PET-OMat-S (machine-learned potential) gives neutral antisite thallium on the phosphorus sublattice (Tl_P) in Pt₅TlP (P4/mmm, No. 123) (28-atom supercell, referenced to the pure elements) an E_form of 3.41 eV.